First-principles data

Formula, Symmetry, Case, Functional, Remark, Result, lab value
orthorhombic Cd2Mg8K47I63, #25, -, r2SCAN+rVV10, -, formation energy -1.51 eV per atom, -
Tl4Al2SiTe2S5, P-1, -, r2SCAN+rVV10, -, magnetic moment 0.00 μB per atom, -
rhombohedral ordered Hf1.5Zr1.5W2N3S4Br2F, #146, -, r²SCAN, -, magnetic moment 0.00 μB per atom, -
tetragonal Au2Cu9Ge, #123, -, r²SCAN, -, magnetic moment 0.00 μB per atom, -
monoclinic WNb3Se8, #8, -, r2SCAN+rVV10, -, density 6.93 g/cm³; energy above competing phases 9 meV/atom; cohesive energy 5.10 eV/atom; states at Fermi level 0.20 per eV per atom, -
(110)-oriented orthorhombic BeGeAs2 surface, #33, -, r²SCAN, -, surface energy 0.83 J/m², -
cubic Ni23Y6, #225, compare: mixture, LDA against the same mixture relaxed again, -, energy in LDA above the mixture of its competing phases 51 meV per atom, -
tetragonal W4Nb9NaS2, #123, -, r²SCAN, -, theoretical band gap 0.00 eV, -
rhombohedral Al3NdC3, #160, -, HSE, 4f levels left out, theoretical band gap 1.01 eV, -
tetragonal Zn2Hg2BeNi4, #139, -, r²SCAN, -, formation energy -0.09 eV per atom, -
orthorhombic As2O5, -, -, r2SCAN+rVV10, -, magnetic moment 0.00 μB per atom, -
orthorhombic RuCd2Cl6, #58, -, r2SCAN+rVV10, -, magnetic moment 0.00 μB per atom, -
orthorhombic Mo2RbO6, #65, -, r²SCAN, -, volume 14.5 Å³ per atom, -
TiO2-OI, -, -, r²SCAN, -, shear modulus 111 GPa; Young's modulus 287 GPa, "TiO2 (rutile, P42/mnm): shear modulus 111 GPa, Young's modulus 293 GPa (isotropic average)"
monoclinic MoV6Se14, #8, -, r2SCAN+D4, the magnetic order is undecided, largest atomic moment 1.04 μB; magnetisation 0.00 T; lead of parallel spins over the best other order -1 meV per magnetic atom, -
monoclinic Al2GaCuLi2Ge6N12, #7, -, r²SCAN, -, shear modulus 104 GPa; Young's modulus 260 GPa, -
orthorhombic FeZr3, #62, -, GGA-PBEsol, -, shear modulus 33 GPa; Young's modulus 90 GPa, -
triclinic Zn5K12GeS12, #1, -, r²SCAN, -, hole self-trapping energy 0.88 eV; depth of the self-trapped hole's level 1.83 eV, -
Tl2Ti5O11, C2/m, (001) surface, r2SCAN+U+rVV10, perhaps lowered by a distortion, surface energy 0.67 J/m², -
orthorhombic ordered ZnSn0.5Si0.5N2, #31, -, HSE, -, theoretical band gap 2.56 eV, -
rhombohedral Cd2Ba7Te8, #166, "neutral vacant Cd site, Cd-rich regime", r2SCAN+rVV10, -, formation energy 0.06 eV, -
MnUO4, Cmmm, -, r2SCAN+U, -, shear modulus 55 GPa; Young's modulus 145 GPa, -
trigonal Mg2Ag3AsO6, #151, -, r²SCAN, -, energy of the cheapest swap of two unlike atoms 2.53 eV, -
(11-1)-oriented monoclinic MnLiS2 surface, #12, -, r²SCAN, -, ionization energy 5.09 eV, -
tetragonal Ba4SiTe2, #122, "neutral vacant Te site, Te-rich regime", r²SCAN, -, formation energy 4.51 eV, -
monoclinic In2Mo6Ta2Zr4Mg4C9, #12, -, r²SCAN, -, magnetic moment 0.00 μB per atom, -
monoclinic W2HgSeS3, #10, -, HSE, -, theoretical band gap 0.54 eV, -
triclinic Bi16YGdAs6Te18, #1, -, r2SCAN+rVV10, the magnetic order is undecided, largest atomic moment 7.03 μB; magnetisation 0.06 T; lead of parallel spins over the best other order -1 meV per magnetic atom, -
triclinic Mo2CrCuO8, #2, -, r2SCAN+U, -, density 3.93 g/cm³; energy above competing phases 44 meV/atom, -
Ba3(AsO4)2, R-3m, (0001) surface, "G0W0@r2SCAN, with the vacuum from r2SCAN", -, ionisation energy by G0W0 at the most stable face 6.42 eV; electron affinity by G0W0 at the most stable face -0.91 eV, -
orthorhombic NbOF3, #44, -, HSE, -, theoretical least direct gap 5.67 eV; theoretical band gap with spin-orbit coupling 5.23 eV, -
monoclinic Mg3CuYS5, #12, -, HSE, -, theoretical band gap 2.39 eV, -